First-principles data

At the r2SCAN level, an In atom (bonded to 5 O; to 4 O without the defect; 2.40 Å from the defect) at interstitial H (charge +1; as a hydroxyl; nearest metals In at 2.4 Å, In at 2.7 Å, Zn at 2.8 Å, Ga at 2.8 Å and In at 2.9 Å) in InGaZnO$_{4}$ (amorphous) (remark: not checked against measurements; a learned potential made the glass; without the cell's charged background, about 0.2 eV higher per unit of positive charge; with the core hole its sign may differ) shows an initial-state In 1s binding energy relative to the average for indium in the defect-free film of 0.26 eV and an initial-state indium 1s core-electron binding energy minus that of the same atom without the defect of 0.34 eV.
At the r2SCAN level, an In atom (bonded to 5 O and 1 H; to 6 O without the defect; 2.00 Å from the defect) at interstitial H (charge -1; as H on metal; nearest metals In at 1.9 Å, In at 2.0 Å, Ga at 2.6 Å, Ga at 3.1 Å and In at 3.1 Å) in amorphous In-Ga-Zn-O (In:Ga:Zn = 2:2:1) (remark: not checked against measurements; a learned potential made the glass; usually not the lowest form at this charge; without the cell's charged background, about 0.2 eV higher per unit of positive charge; with the core hole its sign may differ) shows an initial-state In 1s binding energy relative to the average for indium in the defect-free film of 0.31 eV and an initial-state indium 1s core-electron binding energy minus that of the same atom without the defect of 0.32 eV.
At the r2SCAN level, an In atom (with a share of the trapped electrons; neighbours O at 2.13, 2.14, 2.34 and 2.39 Å; nearest metal Ga at 2.68 Å; 1.66 Å from the defect) at an O vacancy (charge 0; the missing O was bonded to 1 In and 2 Ga; nearest metals Ga at 1.6 Å, In at 1.7 Å, Ga at 2.4 Å, Zn at 2.6 Å and In at 3.4 Å) in amorphous In-Ga-Zn-O (In:Ga:Zn = 3:1:1) (remark: not checked against measurements; a learned potential made the glass; with the core hole its sign may differ) shows an initial-state In 1s binding energy relative to the average for indium in the defect-free film of 0.26 eV and an initial-state indium 1s core-electron binding energy minus that of the same atom without the defect of 0.36 eV.
At the r2SCAN level, an In atom (with a share of the trapped electrons; neighbours O at 2.16, 2.20, 2.25, 2.27 and 2.28 Å; nearest metal Ga at 2.98 Å; 1.94 Å from the defect) at an O vacancy (charge 0; the missing O was bonded to 2 In and 2 Zn; nearest metals Zn at 1.6 Å, Zn at 1.7 Å, In at 1.9 Å, In at 2.6 Å and Ga at 3.4 Å) in amorphous In-Ga-Zn-O (In:Ga:Zn = 2:1:2) (remark: not checked against measurements; a learned potential made the glass; with the core hole its sign may differ) shows an initial-state In 1s binding energy relative to the average for indium in the defect-free film of 0.30 eV and an initial-state indium 1s core-electron binding energy minus that of the same atom without the defect of 0.36 eV.